First-principles data

- IrRhSnZn, (110)-oriented film, about 9 Å thick, with Ru for the outermost Ir: PBEsol (remark: doubtful) density of states within about 0.2 eV of the Fermi level 0.563 states/eV per atom
- Ir2MnTe6, (010)-oriented film, about 8 Å thick (on the ordered crystal's own axes), with Ru for the outermost Ir: HSE06 density of states within about 0.2 eV of the Fermi level 0.389 states/eV per atom, spin polarisation near the Fermi level 17.19 %, largest spin moment on one atom 4.023 μB
- BaPdSn (space group P213), (001)-oriented surface, 7.1 Å film: HISS density of states within about 0.2 eV of the Fermi level 0.545 states/eV per atom
- Nb4Pt (space group C2/m), (100)-oriented surface, 19.9 Å film: SOGGA density of states within about 0.2 eV of the Fermi level 0.987 states/eV per atom
- RhTa (space group P4/mmm), (101)-oriented surface, 4.6 Å film: r²SCAN density of states within about 0.2 eV of the Fermi level 1.199 states/eV per atom
- Ru4ScSn6 (space group I-42m), (001)-oriented surface, 14.6 Å film: TM density of states within about 0.2 eV of the Fermi level 0.516 states/eV per atom
- Ag3Co3Cu (space group R3m): LDA density of states within about 0.2 eV of the Fermi level 0.756 states/eV per atom, spin polarisation near the Fermi level -59.23 %, largest spin moment on one atom 1.637 μB
- CuMg3Sr (space group P21/m): r2SCAN+rVV10 density of states within about 0.2 eV of the Fermi level 0.494 states/eV per atom
- Au3Bi2Sb (space group Cmcm), (100)-oriented surface, 13.6 Å film: r²SCAN density of states within about 0.2 eV of the Fermi level 0.403 states/eV per atom
- MgPt2Si2 (space group C2/m), (010) surface, 10.3 Å film: r²SCAN density of states within about 0.2 eV of the Fermi level 0.364 states/eV per atom
- Al3Au2Hf2IrZr (space group Amm2), (010)-oriented surface, 5.8 Å film: WC density of states within about 0.2 eV of the Fermi level 0.799 states/eV per atom
- CuGe2Sc2 (space group C2/m), (010)-oriented surface, 6.0 Å film: vdW-DF3-opt1 density of states within about 0.2 eV of the Fermi level 0.722 states/eV per atom
- AlMn2Mo (space group Fm-3m), (110)-oriented surface, 4.1 Å film: LDA (remark: doubtful) density of states within about 0.2 eV of the Fermi level 1.094 states/eV per atom, spin polarisation near the Fermi level -10.67 %, largest spin moment on one atom 3.507 μB
- Al2AuZr (space group Cmcm), (100)-oriented surface, 10.2 Å film: r2SCAN+SOC density of states within about 0.2 eV of the Fermi level 0.558 states/eV per atom
- LaPt, (110)-oriented film, about 13 Å thick, with Sc for the outermost La: vdW-DF3-opt2 density of states within about 0.2 eV of the Fermi level 0.588 states/eV per atom
- AuSbSn3 (space group P21/c), (001)-oriented surface, 12.0 Å film: PBEsol density of states within about 0.2 eV of the Fermi level 0.448 states/eV per atom
- CoGe2Y (space group Cmcm), (001)-oriented surface, 8.2 Å film: PBEsol density of states within about 0.2 eV of the Fermi level 0.704 states/eV per atom
- Hf2N6NbSc3 (space group C2/m), (010)-oriented surface, 9.4 Å film: r²SCAN density of states within about 0.2 eV of the Fermi level 0.572 states/eV per atom
- CrGa2Sb2 (space group Ibam), (010)-oriented surface, 5.8 Å film: HSE06 density of states within about 0.2 eV of the Fermi level 0.164 states/eV per atom, largest spin moment on one atom 3.306 μB
- Sb2Sc3Te (space group C2/m): r²SCAN density of states within about 0.2 eV of the Fermi level 0.382 states/eV per atom
- ClHLu (space group R-3m), freestanding sheet, 3 layers: HSE06+D3(BJ) density of states within about 0.2 eV of the Fermi level 0.111 states/eV per atom
- InLi2Mg (space group Fm-3m): r2SCAN+SOC density of states within about 0.2 eV of the Fermi level 0.286 states/eV per atom, mean Fermi velocity 10.33 10⁵ m/s
- Al3FeRh2 (space group P4/mmm), (110)-oriented surface, 4.1 Å film: PBEsol density of states within about 0.2 eV of the Fermi level 0.524 states/eV per atom, spin polarisation near the Fermi level -8.87 %, largest spin moment on one atom 2.256 μB
- Mo5Nb6Ru (space group Immm), (001)-oriented surface, 20.3 Å film: HSE06 density of states within about 0.2 eV of the Fermi level 0.562 states/eV per atom
- Y6N5F (space group C2/m), (010) surface, 10.3 Å film: AM05 density of states within about 0.2 eV of the Fermi level 0.230 states/eV per atom
- GePd4 (space group Cmmm): PBEsol density of states within about 0.2 eV of the Fermi level 0.454 states/eV per atom, shear modulus (Hill average) 55.01 GPa, Young's modulus (Hill average) 149.5 GPa, Poisson's ratio (Hill average) 0.359, longitudinal speed of sound in a polycrystal 4.833 km/s, transverse speed of sound in a polycrystal 2.267 km/s
- CrNb2Ru (space group P4/mmm): LDA (VWN) density of states within about 0.2 eV of the Fermi level 0.483 states/eV per atom, mean Fermi velocity 3.596 10⁵ m/s
- AgCuInPd2 (space group R3m), (11-20)-oriented surface, 4.3 Å film: PBEsol density of states within about 0.2 eV of the Fermi level 0.675 states/eV per atom
- ScTi5Co6 (space group Immm), (001) surface, 18.9 Å film: r2SCAN+rVV10 (remark: doubtful) density of states within about 0.2 eV of the Fermi level 0.541 states/eV per atom, spin polarisation near the Fermi level 32.89 %, largest spin moment on one atom 1.394 μB
- Co3Pd2Pt (space group C2/m), (100)-oriented surface, 5.5 Å film: r2SCAN+rVV10 density of states within about 0.2 eV of the Fermi level 0.861 states/eV per atom, spin polarisation near the Fermi level -65.54 %, largest spin moment on one atom 2.205 μB
- UPS (space group P4/nmm), (100) surface, 5.6 Å film: r²SCAN density of states within about 0.2 eV of the Fermi level 0.759 states/eV per atom, spin polarisation near the Fermi level 99.71 %, largest spin moment on one atom 2.415 μB
- Co2Ge2Pd (space group P4/mbm): HISS density of states within about 0.2 eV of the Fermi level 0.356 states/eV per atom